Simulation summary

the reaction AlClF2* → AlClF* + F* on Al/Co-terminated CoAl(110) by rev-vdW-DF2 → r(Al···F) of the scissile bond in the transition structure 2.61 Å, abs(ν_imag) at the TS, rigid slab 137 cm^-1, q_Bader(ads) at the TS -0.54 e, zero-point energy correction to the forward activation energy -0.02 eV
amorphous indium gallium zinc oxide with an atomic ratio of In:Ga:Zn = 4:2:3, O atom (of a hydroxyl; neighbours In at 2.20 Å (which has 5 O), In at 2.25 Å (5 O); H at 0.972 Å; 0.97 Å from the defect) at an O vacancy holding two H (charge +2; as one H on metal and a hydroxyl; the missing O was bonded to 4 In; nearest metals In at 2.1 Å, In at 2.3 Å, In at 2.6 Å, In at 2.6 Å and In at 3.3 Å) by HSE06 ΔSCF on r2SCAN geometries (remark: a learned potential made the glass; without the cell's charged background, about 0.2 eV higher per unit of positive charge) → ΔBE(O 1s) relative to the O mean in the defect-free film 1.72 eV